Calculated properties

Crystal & Space group & Case & Theory & Remark & Result \\
\hline
clean Mo(110) & - & band of the C-H stretch of CH bonded to two C and three Mo (mixed with the C-H stretch of CH bonded to two C, Mo and Pt; the higher in wavenumber of 2 such; one mode per cell) at the reacting site after the step Pt(MeCp)Me3 → Pt(MeCp)Me2* + Me*, 1.1 nm² cell & GGA-PBEsol & not checked against measurements; other bonds also changed, which the equation doesn't show; the product may have lower forms & infrared intensity (per cell, field normal to the surface) 0.2 km/mol \\
the reaction cyclo[CCHCHCHCHCH]* → cyclo[CCCHCHCHCH]* + H* on Si/Ti-terminated C54-TiSi2(131) (axes a < b < c) & - & - & RPBE//rev-vdW-DF2 & not checked against measurements & reaction energy (each species adsorbed separately) 0.31 eV \\
a single Sn adatom at a close-packed step of Ir(100) & - & - & r2SCAN+rVV10 & this method missed its lab check on barriers & hopping barrier on the upper terrace 0.763 eV; hopping barrier along the step's foot 0.572 eV; barrier for descending the step by a hop, from its upper edge 1.080 eV; Ehrlich-Schwoebel barrier by a hop (descent saddle less terrace saddle) 0.366 eV \\
amorphous In-Ga-O with In:Ga = 1:2 & - & O atom (of a hydroxyl; neighbours Ga at 2.08 Å (which has 5 O), Ga at 2.13 Å (5 O), In at 2.20 Å (6 O); H at 1.000 Å; 1.0 Å from the defect) at interstitial H (charge +1; as a hydroxyl; nearest metals In at 2.5 Å, In at 2.5 Å, In at 2.7 Å, Ga at 2.7 Å and Ga at 2.7 Å), 1 eV broadening, energy scale calibrated to ZnO's measured peak & r2SCAN with half a core hole & not checked against measurements; a learned potential made the glass & peak cross-section of the O K-edge absorption (1st of 2 peaks) 0.83 Mb; peak cross-section of the O K-edge absorption (2nd of 2 peaks) 1.78 Mb \\
a-InGaZnO (In:Ga:Zn = 2:1:1) & - & Ga atom (neighbours O at 1.79, 1.82 and 1.84 Å; H at 1.73 Å; nearest metal Zn at 3.15 Å; 1.73 Å from the defect) at an O vacancy holding one H (charge 0; as H on metal; the missing O was bonded to 2 In and 1 Ga; nearest metals In at 1.7 Å, Ga at 2.0 Å, In at 2.2 Å, Zn at 3.8 Å and In at 3.9 Å) & HSE06 on r2SCAN geometries & not checked against measurements; a learned potential made the glass; it may ionize in a larger cell; this method's Ga and In couplings were 30 to 70% too small in two measured radicals; the isotropic part lacks core polarization; this form is never the stable one in HSE06 & isotropic ⁶⁹Ga hyperfine coupling 167 MHz; principal ⁶⁹Ga hyperfine value (smallest in size) 148 MHz; principal ⁶⁹Ga hyperfine value (middle in size) 149 MHz; principal ⁶⁹Ga hyperfine value (largest in size) 206 MHz \\
MoSi$_{2}$ & #139 & Mo on Si's site paired with one Si vacancy & GGA-PBEsol & the same calculation in r2SCAN missed its lab check on diffusion in compounds; a lower path may exist; uses lower magnetic states in which it wasn't relaxed & migration barrier (along c) 2.96 eV \\
Al$_{3}$Ti & #139 & free-standing 0.43 nm diameter [001] nanowire, D022 structure, 8 atoms per repeat, as Al6Ti2 & PBEsol on rescaled r2SCAN geometries & partly reconstructed from the ideal cut & largest atomic magnetic moment 1.38 μB; lowest atomic magnetic moment (negative if opposed to the largest) -0.02 μB; net sum of the atomic magnetic moments (per 8-atom cell) 2.78 μB \\
Cu(CH$_{3}$N(CH$_{2}$)CH$_{2}$CH(CH$_{3}$)O)* ⟶ Cu* + CH$_{3}$N(CH$_{2}$)CH$_{2}$CH(CH$_{3}$)O* over the mixed Al/Cu termination of θ-phase CuAl$_{2}$(101) & - & - & optB88-vdW//rev-vdW-DF2 & this method puts whole depositions too far uphill; the surface itself rearranges & reaction energy (each species adsorbed separately) 0.07 eV \\